ReB2-type WB₂; r2SCAN meta-GGA; formation enthalpy -0.37 eV atom⁻¹
ZrSF2 (Pmma); r2SCAN meta-GGA; formation enthalpy -3.14 eV atom⁻¹
Li₁₂Hf₅TiN₁₂ (lithium hafnium titanium nitride) (P1, No. 1); r²SCANh; formation enthalpy -1.34 eV atom⁻¹
Mn-Au-Al compound MnAu₆Al₂ (P6̄2m, No. 189); r2SCAN meta-GGA; formation enthalpy -0.23 eV atom⁻¹
AlIn₂BAs₄ (I4̄, No. 82); HSE06 hybrid DFT; formation enthalpy -0.25 eV atom⁻¹
beta-V₂Zn₂O₇; r²SCANh; formation enthalpy -2.24 eV atom⁻¹
SrMgSn2O6 (P42/nmc); r²SCAN+rVV10; formation enthalpy -2.43 eV atom⁻¹
Ca₂IrAs (calcium iridium arsenide) (Cmcm, No. 63); r²SCAN+rVV10; formation enthalpy -0.86 eV atom⁻¹
Sc-Ni-Ga compound Sc₂NiGa (Fm3̄m, No. 225); r2SCAN meta-GGA; formation enthalpy -0.55 eV atom⁻¹
LiTaO₃ (lithium tantalum oxide) (Pnma, No. 62); r2SCAN meta-GGA; formation enthalpy -2.83 eV atom⁻¹; vs experimental value: LiTaO3 (hexagonal, R3c): formation enthalpy = -1419.2 kJ/mol (298 K)
Ta-Mo-Sn compound TaMoSn (P4/nmm, No. 129); r2SCAN meta-GGA; formation enthalpy 0.13 eV atom⁻¹
Ba2N (R-3m); vdW-DF-cx; formation enthalpy -0.59 eV atom⁻¹